Calculated properties

crystal	space group	theory	Griffith critical stress intensity factor from the random-phase approximation [MPa √m]
Si2ON2	Cmc21	derived from r2SCAN, and from the RPA on the lowest face (on RPBE's orbitals, with r2SCAN's relaxation)	1.01
rock-salt barium polonide	-	derived from r2SCAN, and from the RPA on the lowest face (on RPBE's orbitals, with r2SCAN's relaxation)	0.171
Ba₂(O₂)F₂	C2/m	derived from r2SCAN, and from the RPA on the lowest face (on RPBE's orbitals, with r2SCAN's relaxation)	0.252